GaP [F-43m], germanium on a gallium site at a coherent twin boundary (CTB) on (111), rotation twin, q = +1, ΔE = E(defect at twin) − E(defect in bulk on the polar fault's lower-energy side)
functional: PBEsol on rescaled r²SCAN geometries (VASP)
remark: not checked against measurements; uncertain by about 0.005 eV from the potential step across the fault
site energy E_site in hexagonal (ABA) stacking at a distance of 1.2 Å from the central plane of the fault in the anion-face direction: 0.000 eV
site energy ΔE in a cubic stacking environment, 2.0 Å from the centre of the planar defect towards the cation-terminated face: -0.005 eV

reaction Ru(dmbd)(CO)3* → Ru(CH3C(CH)C(CH2)CH3)(CO)3* + H* on Ru(10-15), dmbd: 2,3-dimethylbutadiene
functional: harmonic transition-state theory on optB88-vdW//rev-vdW-DF2
remark: the same calculation in rev-vdW-DF2 missed its lab check on barriers; it probably has a faster way to split
log10 of the forward rate constant in s⁻¹ at 200 °C: 2.2
log10 of the forward rate constant in s⁻¹ at 300 °C: 4.2
log10 of the forward rate constant in s⁻¹ at 400 °C: 5.7
base-10 logarithm of the per-site reverse rate constant in s⁻¹ at 300 °C and unit coverages: -12.5
log10 of the reactive sticking coefficient at 300 °C: 0.0

Cl in place of one Ti atom 4.0 Å below the Al-terminated Al3Ti(110) surface, Cl relaxes off the site
functional: RPBE on rescaled rev-vdW-DF2 geometries
remark: the same calculation in rev-vdW-DF2 missed its lab check on pure metals
substitution energy of Cl for Ti (Cl referenced to gas-phase HCl minus ½ H2, Ti to solid Ti): 3.49 eV

gaseous CF2ICF2I⁺, doublet, rearranged, cation of: tetrafluoro-1,2-diiodoethane
functional: ωB97X-D3(BJ)
energy of zero-point vibrations: 0.653 eV
lowest harmonic vibrational wavenumber: 62 cm^-1
ω_max (harmonic): 1316 cm^-1

clean W(110), reaction [C5H7O2]* + HfCp2Me2 → Me* + [C5H7O2]Hf(C5H5)2Me* (HfCp2Me2 = bis(cyclopentadienyl)dimethylhafnium) at a full inhibitor layer of acetylacetone (enol) (bound by Hacac → C5H7O2* + ½ H2; 2.7 per nm²), A = 1.48 nm², P = 10 Pa
functional: transition-state theory on r²SCAN+rVV10
remark: not checked against measurements; an unconfirmed saddle; with estimated vibrations
log10 of net reaction events per site per second at 150 °C, disregarding competing reactions: -22.9
log10 of net reaction events per site per second at 250 °C, disregarding competing reactions: -19.2
log10 of net reaction events per site per second at 350 °C, disregarding competing reactions: -16.8

the reaction Si(CH3)(N(C(CH3)(NCH(CH3)2))(CH(CH3)2))* → iPr-amd* + SiCH3* on Co(0001), iPr-amd: N,N'-diisopropylacetamidinate
functional: rev-vdW-DF2
Si-N bond length in the transition state (breaking bond): 2.60 Å
ν_imag of the transition state (magnitude, slab frozen): 98 cm^-1
Q_ads^TS (Bader, net): -0.01 e
E_ZPE(TS) − E_ZPE(IS): -0.03 eV

GeSi3 [P-4m2], Zn dopant on a Ge site, alloy with ordered site occupancies
functional: DD-RSH-CAM
nearest-neighbour distance dNN of Zn (neighbour: Si), charge 0: 2.36 Å
off-centre displacement of the Zn atom at charge 0: 0.10 Å
nearest-neighbour distance dNN of Zn (neighbour: Si), charge -1: 2.36 Å
off-centre displacement of the Zn atom at charge -1: 0.04 Å
nearest-neighbour distance dNN of Zn (neighbour: Si), charge -2: 2.36 Å
off-centre displacement of the Zn atom at charge -2: 0.01 Å

first intermediate in the aqueous cleavage of the Si-F bond of SiF3-F by HO2⁻ (keeping its O-O bond), 3 further explicit waters, etchant at 1 mol/L, associative path; at this point: adduct
functional: ωB97M-V/SMD//B3LYP-D4
WBI(Si–F_leaving): 0.52
q_IAO(central Si): 2.04 e
IAO charge on the leaving F: -0.64 e
Wiberg index of the Si–O bond just formed: 0.64

β-Si3N4(0001) terminated with 6.0 NH2 and 6.0 NH per nm², at an adsorbed HCl coverage of 0.7 per nm², removal of one surface atom as NH3(g), in-plane supercell area: 1.50 nm2
functional: r²SCAN+rVV10
remark: not checked against measurements; an upper bound
removal energy at the easiest site found, with any ligands taken from the surface: 0.65 eV

polar orthorhombic (Pca21) ZrO2 with Ti on 6.25% of the cation sites, (111) film at -3% biaxial strain, one quasi-random Zr30Ti2O64 cell, uniform polarization reversal with oxygen crossing the cation planes, through Pbcm
functional: r²SCAN
remark: the same calculation in r2SCAN+rVV10 missed its lab check; real films switch at far lower fields
Ec,int from the path's maximum slope, forward direction: 12.2 MV/cm
intrinsic coercive field from the maximum slope of the switching path, backward: 11.5 MV/cm

Sc-doped wurtzite AlN with Sc on 33.3% of cation sites, (0001) film, +1% biaxial strain, one Al32Sc16N48 SQS, lowest-barrier unconstrained switching path found, 48 f.u.
functional: HSE06 on r²SCAN+rVV10 geometries
remark: not checked against measurements
energy barrier for polarization reversal: 52.5 meV per formula unit

B2 RuSi
functional: r²SCAN+rVV10//rev-vdW-DF2
remark: not checked against measurements
Gibbs formation energy at 200 °C, harmonic phonons: -0.668 eV atom⁻¹
Gibbs formation energy at 300 °C, harmonic phonons: -0.669 eV atom⁻¹
Gibbs formation energy at 400 °C, harmonic phonons: -0.670 eV atom⁻¹

a 6-atom Ru cluster on a free monolayer of MoS2, with one top S in 16 missing, unreacted with the surface
functional: HSE06+D3(BJ)//r²SCAN+rVV10
remark: the same calculation in r2SCAN+rVV10 missed its lab check; the program warned about an electronic state; the flat form isn't level
energy of the heaped or upright form less the flat-lying form: -1.07 eV

H-terminated Si(001)-(2×1), reaction SiH3(g) + H* → SiH4(g) (abstraction by a radical) at a surface Ge atom next to Ge, 2.36 nm² simulation cell
functional: HSE06-D3(BJ)//r²SCAN+rVV10 with a CCSD(T) cluster correction
remark: r2SCAN+rVV10 missed its lab check on barriers
Ea (relative to the adsorbed state): 0.39 eV
ΔETS with reactants at infinite separation as reference: 0.10 eV
reverse barrier from the adsorbed products: 1.21 eV
effective energy barrier including the desorption step (largest climb from any state to any later state): 0.39 eV

surface reaction SiF2* → SiF* + F* on the Si-terminated PtSi(011) surface (axes b < a < c)
functional: rev-vdW-DF2
F-Si bond length in the transition state (breaking bond): 2.22 Å
ν_imag of the transition state (magnitude, slab frozen): 107 cm^-1
Q_ads^TS (Bader, net): 0.12 e
E_ZPE(TS) − E_ZPE(IS): -0.02 eV

Br atom adsorbed on the Si-terminated Mo3Si(110) surface
functional: detailed balance with unit sticking on r²SCAN+rVV10//rev-vdW-DF2
remark: the same calculation in rev-vdW-DF2 missed its lab check on binding energies
desorption rate constant at 200 °C, log10(k/s⁻¹): -17.3
desorption rate constant at 300 °C, log10(k/s⁻¹): -11.8
desorption rate constant at 400 °C, log10(k/s⁻¹): -8.0

Al-doped wurtzite Ga0.75Sc0.25N with Al on 8.33% of cation sites, zero stress, one Ga32Sc12Al4N48 SQS supercell, best unconstrained minimum-energy path found for switching 48 f.u.
functional: HSE06 on r²SCAN+rVV10 geometries
theoretical bandgap (at the transition state): 3.40 eV

clean TiN(100), surface Ti atom (bonded to 5 N, and to Br of the adsorbate; 0.1 Å below the adsorbate-free surface's top heavy atom; one of 4 alike) beside intact adsorbed HfBr4, adsorbed at an areal density of 0.86/nm²
functional: PBEsol ΔSCF on r²SCAN+rVV10 geometries
remark: its lab check passed, but had no case like this
Ti 2p3/2 binding energy shift relative to the substrate peak: 0.02 eV

HfO2 [P21/c], shear along [100] on (011) with the remaining stresses relaxed, baddeleyite cell with a < b < c and β = 100°
functional: r²SCAN
effective elastic constant of the slowest sound wave at shear strain γ = 11.4%: 34.5 GPa

single water molecule incorporated molecularly or as two hydroxyl groups in amorphous indium gallium zinc oxide (In:Ga:Zn = 3:2:1), at a site beside a void where it rests at charge 0 as two hydroxyls, with O bonded to In at 2.11 Å, In at 2.14 Å, and O bonded to Zn at 1.99 Å, In at 2.06 Å
functional: HISS
remark: a learned potential made the glass; not checked against measurements, and a related check on crystals missed; one site in one model
E(2 OH) − E(intact molecule): -0.40 eV

gaseous AlHMe⁺, singlet, cation of: hydrido(methyl)aluminium
functional: ωB97X-D3(BJ)
energy of zero-point vibrations: 1.142 eV
lowest harmonic vibrational wavenumber: 375 cm^-1
ω_max (harmonic): 3148 cm^-1

[B(HO2)2(OH)2]⁻(aq), tetrahedral, singlet, ligand bound by 2 O, protonated at O ×2; ligand, in any protonation state: peroxide
functional: ωB97M-V/SMD//B3LYP-D4 with 12 explicit outer waters
Σq_IAO(outer H2O): -0.22 e

Al(CH3)2Br* on Al-terminated Al3Ta(110)
functional: detailed balance with unit sticking on RPBE//rev-vdW-DF2
remark: the same calculation in rev-vdW-DF2 missed its lab check on binding energies
desorption rate constant at 200 °C, log10(k/s⁻¹): 11.9
desorption rate constant at 300 °C, log10(k/s⁻¹): 12.9
desorption rate constant at 400 °C, log10(k/s⁻¹): 13.6

C at the coincidence interface of Rh(111) with N-terminated wurtzite AlN(000-1), one solute atom per 0.75 nm², matched at 4:3 surface cells, rotated by 30°, AlN strained by -0.1% and -0.1%
functional: r²SCAN
remark: this method missed its lab check; an idealized interface, with no sites tried inside the AlN
change in Griffith work of interfacial separation per solute atom (Rice-Wang, negative if embrittling), solute on the rhodium fracture surface: -0.32 eV
ΔW_sep per unit area, solute staying with the Rh slab on separation: -0.07 J m⁻²

Al4Mo [Cm]
functional: RPBE//rev-vdW-DF2
remark: not checked against measurements
Gibbs formation energy at 200 °C, harmonic phonons: -0.223 eV atom⁻¹
Gibbs formation energy at 300 °C, harmonic phonons: -0.219 eV atom⁻¹
Gibbs formation energy at 400 °C, harmonic phonons: -0.215 eV atom⁻¹

bond scission in Mo(NH2)(CO)3* to give Mo(NH2)(CO)2* and CO* on a β-Mo2N(001) slab terminated by Mo and N atoms
functional: harmonic transition-state theory on optB88-vdW//rev-vdW-DF2
remark: the same calculation in rev-vdW-DF2 missed its lab check on barriers; the surface itself rearranges
base-10 logarithm of the per-site reverse rate constant in s⁻¹ at 300 °C and unit coverages: 4.2

Ge-Ge bond-breaking step in germanium etching by aqueous F⁻ (cluster model GeH2F-GeH3), 3 added explicit waters, c(etchant) = 1 mol/L, associative path instead of the lowest path located
functional: LC-ωPBE-D3(BJ)/SMD//B3LYP-D4
remark: this method missed its lab check; rough, as a constrained structure stands in for a saddle; ωB97M-V's barriers for Ge and SiGe are far above those from measured etch rates
activation free energy at 25 °C (largest rise from the reactants or any earlier minimum): 152.3 kJ mol⁻¹

reactant complex (RC) for SiCl3(CH2CH2CH3) + HOSiH2OSiH2OH → SiCl2(CH2CH2CH3)(OSiH2OSiH2OH) + HCl in the gas phase, singlet; second reactant: a molecular model of a pair of neighbouring silanols; surface modeled: silica
functional: r²SCAN-D4//ωB97X-D3(BJ)
remark: not checked against measurements
enthalpy relative to the separated reactants at 298 K: -24.6 kJ mol⁻¹

In-Ga-Zn oxide (amorphous, 3:1:2 metal atomic ratio), O atom (bonded to 3 In and 1 Ga; 2.16 Å from the defect) at an O vacancy holding one H (charge +1; as H on metal; the missing O was bonded to 4 In; nearest metals In at 2.0 Å, In at 2.3 Å, In at 2.4 Å, In at 2.4 Å and In at 3.4 Å)
functional: r²SCAN
remark: such values missed their lab check; a learned potential made the glass; the structure isn't a minimum in HSE06; includes a lasting rearrangement of the glass
nuclear quadrupole coupling constant C_Q of ¹⁷O: 2.71 MHz
asymmetry parameter of the nuclear quadrupole interaction: 0.54

the aqueous equilibrium [Bi(H2O)8]³⁺ + NH3 ⇌ [Bi(NH3)(H2O)7]³⁺ + H2O
functional: ωB97M-V/C-PCM//B3LYP-D4 with no outer waters
remark: the same calculation in ωB97M-V/SMD missed its lab check
log10 K_assoc at T = 25 °C: 6.4

orthorhombic Pca2_1 ZrO2 with Y and Ti on 12.5% and 6.25% of the cation sites and compensating V_O on 3.12% of the O sites, zero stress, single Zr26Y4Ti2O62 SQS, single domain, axis 1 ∥ long axis, axis 3 ∥ P (fluorite reference)
functional: HSE06
remark: not checked against measurements; the polar phase is strongly distorted
piezoelectric tensor component d33: -0.5 pm/V
piezoelectric tensor component d31: -1.5 pm/V
piezoelectric tensor component d32: -0.8 pm/V
piezoelectric tensor component d15: 0.1 pm/V
piezoelectric tensor component d24: 10.8 pm/V
effective piezoelectric coefficient d33,f of a clamped film along c: -1.18 pm/V

the reactant complex of the gas-phase reaction CoCp(CO) + SiH3OH → CoH(OSiH3)Cp(CO), triplet; second reactant: a molecular model of a lone silanol, in its smallest model; surface modeled: silica
functional: PBE0-D3(BJ)//ωB97X-D3(BJ)
remark: not checked against measurements
enthalpy relative to the separated reactants at 298 K: -27.0 kJ mol⁻¹